* lanthana (P-3m1), A-type structure, in shear on (10-11) along [-12-10], other stresses relaxed: r²SCAN (remark: the indices depend on the axes' setting, which may be turned 180° about c from the usual one) bond distance r_La–O (bond with the largest elongation, shear strain 17.5%) 3.180 Å, bond distance r_La–O (bond with the largest elongation, shear strain 21%) 3.292 Å, bond distance r_La–O (bond with the largest elongation, shear strain 24.5%) 3.409 Å, bond distance r_La–O (bond with the largest elongation, shear strain 28%) 3.527 Å, bond distance r_La–O (bond with the largest elongation, shear strain 31.5%) 3.648 Å, bond distance r_La–O (bond with the largest elongation, shear strain 35%) 3.760 Å